First-principles data

PBEsol run on Nb5Se4 (I4/m, tetragonal), Gd on the Nb site (12-fold site), substituted fraction x = 1/15 finished: density of states within about 0.4 eV of the Fermi energy = 0.583 states/eV per atom, spin polarisation near the Fermi level = -2.74 %, M_tot per cell = 6.981 Bohr magnetons, highest spin magnetic moment among all atomic sites = 6.939 Bohr magnetons
r2SCAN run on (100) Zr6B2CS3 surface (C2/m, monoclinic), 15.0-Å-thick slab finished: surface energy γ = 1.28 J m⁻²
r2SCAN run on Sc2RhGeSi (C2/m) finished: density of states within about 0.4 eV of the Fermi energy = 0.527 states/eV per atom
rev-vdW-DF2 run on Mg4Au2Zn (R-3m, rhombohedral), Sn on the Zn site, substituted fraction x = 1/7 (remark: doubtful: it includes the strain energy of another functional's geometry) finished: energy of substitution = 0.50 eV
PBEsol run on MgCoCuO3 (Pmn21, orthorhombic) (remark: doubtful) finished: net spin moment = 0.28 Bohr magnetons per atom
PET-OMat-S (machine-learned potential) run on IrCoNiAl3 (Amm2, orthorhombic), neutral Al vacancy (next to 6 Al, 2 Co, 2 Ir and 4 Ni), 24-atom supercell, referenced to the pure elements finished: ΔE_f = 2.42 eV
PBEsol run on rock-salt baria, Zr on the Ba site, substituted fraction x = 1/16 (remark: doubtful) finished: M_tot per cell = 0.442 Bohr magnetons, highest spin magnetic moment among all atomic sites = 0.008 Bohr magnetons
r2SCAN run on BaSrGa4Te8 (C222, orthorhombic) finished: transverse acoustic velocity v_T in polycrystalline form = 1.688 km/s, Debye temperature from elastic constants = 170.6 K
SevenNet-0 (machine-learned potential) run on (10-10) FePt5 surface (P-62m, hexagonal), 8.2-Å-thick slab finished: surface energy γ = 1.65 J m⁻²
r²SCAN+SOC run on Ta2Au (Fmmm) finished: density of states within about 0.4 eV of the Fermi energy = 0.621 states/eV per atom
HSE06 run on MgSnZn2O4 (Cm, monoclinic), neutral Zn vacancy (site 2 of 2), 32 atoms/cell finished: calculated widest band gap in the vicinity of the Fermi level = 2.725 eV, calculated energy gap between occupied and unoccupied states = 2.725 eV
HSE06 run on MgCd4Te5 (R3m), Bi substituting for Te (site 4 of 5), 1 in 20 (remark: doubtful) finished: calculated widest band gap in the vicinity of the Fermi level = 1.125 eV
r²SCAN+rVV10 run on FrLuSe2 (R-3m, rhombohedral) finished: V/N = 31.4 Å^3/atom
PET-MAD-S 1.6 (machine-learned potential) run on HfZrTi2Pd4Cu4Al4 (I-42m, tetragonal) finished: V/N = 14.9 Å^3/atom
r²SCAN+rVV10 run on Pb2SnS2Se (P-3m1), (11-20) surface, 8.4 Å film finished: CBM depth below vacuum = 3.37 eV
HSE06 run on Ba2Sr4TiO8 (I4/mmm, tetragonal) (remark: doubtful) finished: hole effective mass m_h* harmonically averaged over directions = 0.962 m_0